## ordered Sn0.1Ge0.1Si0.8 (space group Cm)
r2SCAN results
direction-averaged hole mass m_h (harmonic mean): 0.204 m0
highest Γ-point phonon frequency of the simulation cell: 499.3 cm-1
E_mix (ref. GeSi4 and SnSi4, both C2/m): 5.548 meV/atom

## B5P2AsBiSb (space group P1)
HLE17 results
direction-averaged hole mass m_h (harmonic mean): 0.326 m0

## Na2LiInI4 (space group I4/mmm)
WC results
direction-averaged hole mass m_h (harmonic mean): 0.202 m0
arithmetic mean of the Voigt and Reuss shear moduli: 8.71 GPa
E_VRH: 22.61 GPa
elastic tensor component C11: 43.36 GPa
elastic tensor component C12: 4.47 GPa

## PbZnSSe (space group P3m1)
PBEsol results
direction-averaged hole mass m_h (harmonic mean): 0.799 m0
arithmetic mean of the Voigt and Reuss shear moduli: 22.55 GPa
E_VRH: 59.31 GPa
elastic tensor component C11: 89.20 GPa
elastic tensor component C12: 34.11 GPa

## LaYCu2Se4 (space group P-3m1)
r²SCAN+D3(BJ) results
direction-averaged hole mass m_h (harmonic mean): 0.619 m0

## Ca2ICl3 (space group Cm)
rVV10 results
remark: doubtful
direction-averaged hole mass m_h (harmonic mean): 1.032 m0

## BaSiSe3 (space group C2/m)
PBEsol results
remark: doubtful
direction-averaged hole mass m_h (harmonic mean): 0.773 m0

## YGa4ScN6 (space group P3m1)
WC results
remark: doubtful
direction-averaged hole mass m_h (harmonic mean): 1.200 m0

## MgYCuAsP (space group Cm)
HSE12+SOC results
direction-averaged hole mass m_h (harmonic mean): 0.231 m0
E_mix (ref. MgYCuP2 and MgYCuAs2, both P3m1): 4.470 meV/atom

## BaSnTe2 (space group R-3m)
LDA results
direction-averaged hole mass m_h (harmonic mean): 0.250 m0

## KLiBeTe2 (space group P3m1)
LDA+U results
direction-averaged hole mass m_h (harmonic mean): 0.438 m0
arithmetic mean of the Voigt and Reuss shear moduli: 17.60 GPa
E_VRH: 44.58 GPa
elastic tensor component C11: 56.95 GPa
elastic tensor component C12: 24.45 GPa

## Ca2Zn4S2TeSe3 (space group C2)
MGGAC results
direction-averaged hole mass m_h (harmonic mean): 1.103 m0

## LaZnAsO (space group R-3m)
r2SCAN results
direction-averaged hole mass m_h (harmonic mean): 0.362 m0

## SiSbSe3 (space group R-3)
mTASK results
direction-averaged hole mass m_h (harmonic mean): 0.437 m0

## Rb2CaF4 (space group I4/mmm)
r2SCAN results
remark: doubtful
direction-averaged hole mass m_h (harmonic mean): 5.423 m0

## Mg2Hg2ZnS5 (space group Cm)
r2SCAN results
remark: doubtful
direction-averaged hole mass m_h (harmonic mean): 0.482 m0